Crystal & Space group & System & Method & Remark & Result \\
\hline
intermetallic CaLaPtCu & P3m1 & - & HSE06 & - & mean density of states in a window of roughly ±0.2 eV centred on EF 0.426 states/eV per atom; average Fermi velocity 4.566 10⁵ m/s \\
Cl2 I4 K2 Ti1 & C2/m & cell parameters taken from K2HfCl2I4 & PBEsol & without LO-TO splitting & highest-frequency Γ mode without LO–TO splitting 358 cm⁻¹ \\